r2SCAN gives Ti2CrSn4 (space group P-1) a volume of 21.4 Å^3/atom. r2SCAN gives Tl2InTaS5 (space group P2_1/m) a calculated density of 6.54 g/cc, an energy relative to competing phases of 42 meV atom⁻¹, a cohesive energy (E_coh) of 4.06 eV per atom and a density of states at the Fermi level of 0.15 per eV per atom. r2SCAN gives TiNbVSn (space group P4/nmm) a volume of 17.3 Å^3/atom. r2SCAN+U predicts that CaCu3Os4O12 (space group Im-3) has a volume of 10.5 Å^3/atom.